According to HSE06, the (100) face of cubic ordered Ga0.875Al0.125P (F-43m) (terminated by half a layer of Ga over 4 P, from the bulk band edges) has an electron affinity of 3.08 eV.
According to HSE06, the (001) face of tetragonal strontium calcium manganese oxide (Sr3CaMn2O8) (P4mm) (terminated by O over Sr, MnO2 and Sr, from the bulk band edges) has an electron affinity of 2.14 eV.
At the HSE06 level, the (110) surface of KDy(CO3)2 (C2/c) (ending in O over K, from the bulk band edges) (remark: 4f levels left out) shows an electron affinity of 1.77 eV.
At the r²SCAN level, the (100) face of orthorhombic rubidium chromium oxide (Rb2CrO4) (Pnma) (terminated by Rb over O, from the bulk band edges) shows an electron affinity of 2.41 eV.
At the r²SCAN level, the (210) face of cubic perovskite AgZnF3 (terminated by ZnF2 over AgF, from the bulk band edges) shows an electron affinity of 4.83 eV.
According to HSE06, the (010) face of monoclinic calcium zinc fluoride (CaZn3F8) (Cm) (terminated by CaZn3F8 over CaZn3F8, from the bulk band edges) has an electron affinity of 2.44 eV.
At the HSE06 level, the (101) face of triclinic Na2H4Te2O7 (P-1) (terminated by TeO over O, from the bulk band edges) shows an electron affinity of 1.82 eV.
At the HSE06 level, the (10-10) face of trigonal CaAlSiH (P3m1) (terminated by AlH over Si, from the bulk band edges) shows an electron affinity of 4.69 eV.
At the r²SCAN+rVV10 level, the (001) face of monoclinic thallium telluride (Tl2Te3) (C2/c) (terminated by half a layer of Te over Te and Tl, from the bulk band edges) shows an electron affinity of 4.06 eV.
According to r²SCAN+rVV10, the (001) face of monoclinic GeSb4S7 (P2_1/m) (terminated by S over Ge, from the bulk band edges) has an electron affinity of 4.40 eV.
At the HSE06 level, the (100) face of monoclinic C3H4KN7O (P2_1) (terminated by half a layer of N over N, K, half a layer of N and N, from the bulk band edges) shows an electron affinity of 1.21 eV.
At the r²SCAN level, the (01-12) face of rhombohedral indium gallium oxide (InGaO3) (R-3) (terminated by O over O and In, from the bulk band edges) shows an electron affinity of 4.35 eV.
At the r²SCAN level, the (011) surface of BaTeO3 (P21/m) (ending in Te over O, from the bulk band edges) shows an electron affinity of 2.27 eV.
At the r²SCAN level, the (001) face of orthorhombic calcium lutetium oxide (CaLu2O4) (Pnma) (terminated by O over O and Ca, from the bulk band edges) shows an electron affinity of 1.74 eV.
According to r²SCAN, the (001) face of tetragonal Ca2Al(SO4)2ClF2·4H2O (I4/m) (terminated by 4 O over Ca, from the bulk band edges) has an electron affinity of 0.89 eV.
According to r²SCAN, the (001) face of α-Ba2ZrF8 (terminated by F over 2 F, from the bulk band edges) has an electron affinity of 1.34 eV.
At the HSE06 level, the (10-2) face of monoclinic Hg2SnS2Br2 (P2_1/c) (terminated by S over Hg, S and Sn, from the bulk band edges) shows an electron affinity of 3.13 eV.
At the HSE06 level, the (110) surface of GaO (Imm2) (ending in O over Ga, from the bulk band edges) shows an electron affinity of 3.30 eV.
According to HSE06, the (010) face of monoclinic ordered Hg0.5Cd0.5Te (Cm) (terminated by HgCdTe2 over HgCdTe2, from the bulk band edges) has an electron affinity of 4.74 eV.
According to HSE06, the (11-20) face of hexagonal KAs4O6(N3) (P6/mmm) (terminated by half a layer of O over KAs4O2N3, from the bulk band edges) has an electron affinity of 1.33 eV.
According to HSE06, the (11-20) face of rhombohedral nickel tin oxide (NiSnO3) (R3c) (terminated by O over 2 O, from the bulk band edges) has an electron affinity of 5.32 eV.
At the r²SCAN level, the (010) face of double perovskite NaLa2OsO6 (terminated by O over O, from the bulk band edges) shows an electron affinity of 3.34 eV.
At the r²SCAN+rVV10 level, the (100) face of tetragonal magnesium manganese gallium selenide (MgMnGa4Se8) (P-4) (terminated by Se over half a layer of Se and MgGa2, from the bulk band edges) shows an electron affinity of 4.50 eV.
At the r²SCAN level, the (103) face of chalcopyrite CuBS2 (terminated by half a layer of S over Cu, from the bulk band edges) shows an electron affinity of 3.88 eV.